Calculated properties

Formula  Space group  Theory  Result
BaPdF$_{6}$  R-3m  DFT-r2SCAN  electrons per atom (filled shells, Ba 5p) 6.0; band centre from the valence band top (filled shells, Ba 5p) -9.30 eV; electrons per atom (filled shells, Pd 4d) 7.5; band centre from the valence band top (filled shells, Pd 4d) -3.30 eV; electrons per atom (filled shells, F 2p) 5.6; band centre from the valence band top (filled shells, F 2p) -2.53 eV
BaMg9Al3  C2/m  DFT-r2SCAN  field gradient Vzz (Ba) -2.02 ×10²¹ V/m²; field gradient's asymmetry (Ba) 0.17; quadrupole coupling size (Ba) 11.6 MHz; highest NQR line (Ba) 5.80 MHz
BaTi$_{2}$P$_{2}$O  P4/mmm  DFT-r2SCAN  energy of formation -1.84 eV per atom
SrMg$_{2}$ZnGa  I4mm  DFT-r2SCAN  states at the Fermi level 0.63 per eV per atom
TiNiZn$_{3}$  Pm-3m  DFT-r2SCAN  interband ε2 (3 eV) 15; interband ε2 (5 eV) 9.4
Y$_{4}$RuPd$_{3}$  P4/mmm  DFT-r2SCAN  interband ε2 (3 eV) 6.9; interband ε2 (5 eV) 8.5
La$_{6}$PtBi$_{2}$  P-62m  r²SCAN+rVV10  log moment slope with log volume 2.60; hydrostatic bulk modulus 48.1 GPa
MgMnVO$_{4}$  C222$_{1}$  r²SCAN+U  electron mass (along b) 7.5 m_e; electron mass (along a) 7.5 m_e